DFT results

* β-Si3N4(0001) with 6.0 NH2 and 6.0 NH per nm², band of the symmetric N-H stretch of NH2 bonded to Si (one mode per cell) at the reacting site before the step N-H* + N-Hf(NH2)3* → (N)2Hf(NH2)2* + NH3 (earlier: HfCl4 binds at N-H and loses Cl as HCl, then NH3 replaces the grafted group's Cl with NH2, releasing HCl (three times)), 1.5 nm² cell: DFT-PBEsol (remark: not checked against measurements) infrared intensity per cell for polarization perpendicular to the surface 1.7 km/mol